SevenNet-l3i5 (machine-learned potential) gives LaPd$_{2}$Ga intermetallic (No. 166) a VRH shear modulus G of 20.97 GPa, a Hill-averaged Young's modulus of 58.59 GPa, an elastic tensor component C$_{11}$ of 138.4 GPa, an elastic tensor component C$_{12}$ of 92.68 GPa, an elastic tensor component C$_{13}$ of 74.43 GPa and an elastic tensor component C$_{33}$ of 108.8 GPa. PET-OMAD-S (machine-learned potential) predicts that copper tin bismuth telluride (CuSnBiTe$_{3}$) (No. 11) has a VRH shear modulus G of 14.92 GPa, a Hill-averaged Young's modulus of 38.85 GPa, a Poisson's ratio (Voigt–Reuss–Hill average) of 0.301, a longitudinal sound speed in the polycrystalline material of 2.682 km s⁻¹, a transverse sound velocity v$_{t}$ of the polycrystalline aggregate of 1.430 km s⁻¹ and a Debye temperature from elastic wave velocities of 154.2 K. MACE-MPA-0 (machine-learned potential) gives strontium silver germanide (Sr$_{2}$AgGe$_{2}$) (No. 12) a VRH shear modulus G of 20.47 GPa, a Hill-averaged Young's modulus of 49.76 GPa, a Poisson's ratio (Voigt–Reuss–Hill average) of 0.216, a longitudinal sound speed in the polycrystalline material of 3.289 km s⁻¹, a transverse sound velocity v$_{t}$ of the polycrystalline aggregate of 1.980 km s⁻¹ and a Debye temperature from elastic wave velocities of 216.7 K. PET-MAD-S 1.6 (machine-learned potential) gives Si$_{6}$Ge$_{5}$C (No. 157) a VRH shear modulus G of 62.29 GPa, a Hill-averaged Young's modulus of 152.9 GPa, a mixing enthalpy with respect to P63mc SiC and P63mc SiGe of 126.8 meV/atom, a Poisson's ratio (Voigt–Reuss–Hill average) of 0.227, an empirically predicted hardness H$_{V}$ of 9.406 GPa and a longitudinal sound speed in the polycrystalline material of 6.673 km s⁻¹. PET-OMat-S (machine-learned potential) predicts that TiNb5Ni9 (Cm) has a VRH shear modulus G of 46.92 GPa, a Hill-averaged Young's modulus of 129.7 GPa, an ω$_{max}$(Γ) of the simulation cell of 250.9 cm⁻¹, a mixing enthalpy with respect to C2/m Ti$_{2}$Ni$_{3}$ and C2/m Nb$_{2}$Ni$_{3}$ of 2.276 meV/atom, a Poisson's ratio (Voigt–Reuss–Hill average) of 0.382 and a longitudinal sound speed in the polycrystalline material of 5.380 km s⁻¹. PET-OMAD-S (machine-learned potential) predicts that zinc copper sulfide (ZnCu$_{3}$S$_{4}$) (No. 215) has a VRH shear modulus G of 15.76 GPa, a Hill-averaged Young's modulus of 44.62 GPa, an ω$_{max}$(Γ) of the simulation cell of 316.1 cm⁻¹, a mixing enthalpy with respect to F-43m ZnS and F-43m CuS of 40.24 meV/atom, a Poisson's ratio (Voigt–Reuss–Hill average) of 0.415 and a longitudinal sound speed in the polycrystalline material of 4.871 km s⁻¹. MACE-MPA-0 (machine-learned potential) gives Cd$_{2}$OSe (No. 122) a VRH shear modulus G of 16.52 GPa, a Hill-averaged Young's modulus of 45.59 GPa, an elastic tensor component C$_{11}$ of 74.77 GPa, an elastic tensor component C$_{12}$ of 53.50 GPa, an elastic tensor component C$_{13}$ of 58.43 GPa and an elastic tensor component C$_{33}$ of 79.91 GPa. PET-OMat-S (machine-learned potential) predicts that Sc$_{2}$HfIn intermetallic (No. 123) has a VRH shear modulus G of 41.02 GPa, a Hill-averaged Young's modulus of 103.2 GPa, an elastic tensor component C$_{11}$ of 123.8 GPa, an elastic tensor component C$_{12}$ of 30.59 GPa, an elastic tensor component C$_{13}$ of 59.53 GPa and an elastic tensor component C$_{33}$ of 92.56 GPa.